Simulation summary

We ran DFT-r2SCAN on Ba2P2S6 (P21/c) and found that its magnetic moment is 0.00 μB/atom.

We ran DFT-r2SCAN on Al3HgLiSi3O12 (P-1, #2) and found that its density is 3.61 g/cm³ and its cohesive energy is 5.84 eV/atom.

We ran RPBE on a (010)-oriented surface of In3Y7O2 (Cmmm, #65) (remark: on (010), next to Y, at a higher saddle than the lowest, with the bond at 1.31 Å) and found that its transition-state energy for splitting N2 in RPBE is 0.79 eV.

When Bi4Ni2MgY3 (R3m, #160) is calculated with HSE06+D3, the formation energy is -0.82 eV/atom.

When Hg4Pt2K (P4/mmm, #123) is calculated with DFT-r2SCAN, the shear modulus is 15 GPa and the Young's modulus is 41 GPa.

When a (100)-oriented surface of Sc3TlO5 (Pnma, #62) is calculated with DFT-r2SCAN, the surface energy is 0.77 J/m2.

We ran DFT-r2SCAN on TaInN2 (P4/nmm, #129) and found that its volume is 15.3 Å³/atom.

When V_P in Be4CsP3 (P4/mmm, #123) is calculated with the study of a defect in DD-RSH-CAM (with r2SCAN's lattice and size correction), the defect's donor level by DD-RSH-CAM, below the conduction-band bottom is 0.30 eV, the defect's acceptor level by DD-RSH-CAM, above the valence-band top is 1.50 eV and the distance of the anion vacancy's deepest level from a band edge, by DD-RSH-CAM is 0.30 eV.

We ran DFT-HSE06 on PaLi2Br6 (Pnnm, #58) and found that its calculated least direct gap is 3.37 eV and its calculated band gap with spin-orbit coupling is 3.12 eV.

When TiMo6S14Br12 (R-3m) is calculated with r2SCAN+D4, the density is 3.86 g/cm³ and the energy above competing phases is 12 meV/atom.

We ran DFT-r2SCAN on AlScSe3 (Pnma, #62) and found that its magnetic moment is 0.00 μB/atom.

When a (001)-oriented surface of PbRaS2 (P21/c, #14) is calculated with DFT-r2SCAN, the surface energy is 0.32 J/m2.

We ran DFT-r2SCAN on CaNiSi2 (Cmcm) and found that its bulk modulus is 102 GPa.

When CuVMoO8Te (P21/c, #14) is calculated with DFT-r2SCAN, the shear modulus is 14 GPa and the Young's modulus is 36 GPa.

We ran DFT-r2SCAN on a (001)-oriented surface of Hg2Rh4Mg5 (I4/mmm, #139) and found that its work function is 4.37 eV.

We ran DFT-r2SCAN on ZnCdNi6B4 (C2/m, #12) and found that its magnetic moment is 0.00 μB/atom.

When Sn2TlMg2As5 (P1, #1) is calculated with r2SCAN+rVV10, the bulk modulus is 53 GPa.

We ran r2SCAN+rVV10 on LaTh2ON3 (Pnma) and found that its shear modulus is 56 GPa and its Young's modulus is 147 GPa.

We ran DFT-r2SCAN on the (001) surface of SrO2 (I4/mmm) and found that its ionization potential is 5.07 eV.

We ran DFT-HSE06 on KOH (P21/c) and found that its calculated least direct gap is 5.62 eV.

We ran DFT-r2SCAN on Zr4Al3C5Bi2 (R3m, #160) and found that its formation energy is -0.63 eV/atom.

We ran r2SCAN+rVV10 on ThCa2BrF5 (R-3m, #166) and found that its magnetic moment is 0.00 μB/atom.

When GaHg2CuS4 (I-42m, #121) is calculated with DFT-HSE06, the calculated band gap is 1.03 eV.

When a (111)-oriented surface of Al3LiNa3K3Ge2O12 (P1, #1) is calculated with DFT-r2SCAN, the surface energy is 0.89 J/m2.

We ran DFT-r2SCAN on a (310)-oriented surface of AlAg2Zr2 (P4/mbm, #127) and found that its work function is 4.13 eV.

We ran r2SCAN+rVV10 on SrNaKTeI2 (Ibam, #72) and found that its density-of-states mass of the electrons is 0.85 mₑ, its density-of-states mass of the holes is 3.26 mₑ, its electrons' least distance to the next band, among the states near their edge is 0.04 eV, its electron mass in the lightest direction is 0.34 mₑ, its electron mass in the heaviest direction is 5.18 mₑ and its distance from the electrons' edge to the other spin's is 0.00 eV.

When Cd3Zn7Cl16 (Pm) is calculated with r2SCAN+rVV10, the formation energy is -1.28 eV/atom.

We ran DFT-r2SCAN on a (100)-oriented surface of Tc3P (C2/m, #12) (slab: large) and found that its adsorption energy of N by r2SCAN is -1.25 eV, its adsorption energy of O by r2SCAN is -0.90 eV and its adsorption energy of N less that of O by r2SCAN is -0.35 eV.

When a (012)-oriented surface of AlScO3 perovskite (Pnma, #62) is calculated with DFT-r2SCAN, the surface energy is 1.86 J/m2.

When MnFe2NiAl4 (R-3m) is calculated with DFT-r2SCAN, the formation energy is -0.34 eV/atom.

We ran HSE06+D3 on SnNaN (R3m, #160) and found that its calculated least direct gap is 2.50 eV, its calculated band gap with spin-orbit coupling is 2.05 eV, its density is 5.22 g/cm³ and its energy above competing phases is 31 meV/atom.

When W3GaScO12 (P213, #198) is calculated with DFT-PBEsol, the calculated least direct gap is 4.16 eV.